Calculated properties

Calculations on MgGe2Te2 (P-3m1) with r2SCAN+rVV10 yield a G of 21 GPa and a Young's modulus (Y) of 55 GPa.